First-principles data

When interstitial Ta in zinc-blende GaAs (space group F-43m) (charge +2, spin 3/2, about Td symmetry, nucleus: As with 4 Ga at 2.37 to 2.47 Å, 5.05 Å from the atom with the most spin, mean of 4 alike) is calculated with DD-PBE0 on HSE06 geometries, the ⁷⁵As nuclear quadrupole coupling constant is 59.1 MHz and the integrated spin magnetization in the atom's Voronoi volume is 0.005 electrons.